DFT results

dimethylammonium copper trichloride (C₂H₈Cl₃CuN) in C2/c by r2SCAN+rVV10 => density 2.07 g/cm³